First-principles data

C$_{18}$H$_{24}$CdN$_{10}$O$_6$ (space group P$\bar{1}$, no. 2), hole transport | r²SCAN+SOC (remark: The holes are so heavy that they may hop rather than move in bands, which the calculation assumes) | Seebeck coefficient at 600 K and a carrier concentration of 1e+18 cm⁻³: 722 uV/K | Seebeck coefficient at 600 K and a carrier concentration of 1e+19 cm⁻³: 524 uV/K | Seebeck coefficient at 600 K and a carrier concentration of 1e+20 cm⁻³: 325 uV/K | Seebeck coefficient at 600 K and a carrier concentration of 1e+21 cm⁻³: 127 uV/K
LaMnN$_2$ (space group Pmmn, no. 59), 600 K | r2SCAN | κ$_{lat}$ (a axis): 3.3 W/m·K | b-axis lattice thermal conductivity: 6.1 W/m·K | κ$_L$,c: 3.0 W/m·K
Ga$_2$S$_3$ (gallium sesquisulfide) (space group Cm, no. 8) | r²SCAN and r²SCAN+rVV10 | highest longitudinal-optic (LO) polar mode frequency: 438 1/cm; vs measured: Ga2S3 (γ, F-43m): zone-centre LO phonon = 10.8 THz (298 K, infrared reflectivity)
Ba$_2$GeAs$_2$ (space group P2$_1$/c, no. 14), electrons in the conduction band | HSE06+SOC | Seebeck coefficient at 600 K and a carrier concentration of 1e+18 cm⁻³: -620 uV/K | Seebeck coefficient at 600 K and a carrier concentration of 1e+19 cm⁻³: -422 uV/K | Seebeck coefficient at 600 K and a carrier concentration of 1e+20 cm⁻³: -226 uV/K | Seebeck coefficient at 600 K and a carrier concentration of 1e+21 cm⁻³: -54 uV/K
PbZrO$_4$ (space group I4$_1$md, no. 109), 600 K | r2SCAN | lattice thermal conductivity: 4.9 W/m·K | lattice thermal conductivity without isotope scattering: 4.9 W/m·K | κ$_{ph}$ with boundary scattering for 100 nm grains: 3.9 W/m·K | lattice thermal diffusivity: 1.7 mm²/s | isochoric heat capacity Cv: 2.89 MJ/(m³ K) | heat-capacity-weighted mean anharmonic linewidth relative to frequency (%): 4.8
BaY$_2$Se$_4$ (space group Pnma, no. 62), 600 K | r²SCAN+rVV10 | median MFP of heat-carrying phonons: 12 nm | median group velocity v$_g$ of the heat carriers: 2.0 km s⁻¹ | median τ$_{ph}$ (heat carriers): 5.3 ps
TlDySe$_2$ (space group R$\bar{3}$m, no. 166), 300 K | r²SCAN+rVV10 | upper cut-off frequency enclosing 50% of the integrated spectral thermal conductivity κ(ω) for 100 nm grains: 55 1/cm | upper cut-off frequency enclosing 90% of the integrated spectral thermal conductivity κ(ω) for 100 nm grains: 148 1/cm
SrAg$_2$Ge$_2$ (space group I4/mmm, no. 139) | r2SCAN | upper limit of the phonon spectrum: 232 1/cm | ⟨ω$_{ph}$⟩: 116 1/cm | Θ$_D$ from the first moment of the phonon DOS: 223 K | widest gap in the phonon density of states: 52 1/cm | E$_{ZPE}$: 21.6 meV per atom | specific heat at constant volume at 298 K: 0.270 J g⁻¹ K⁻¹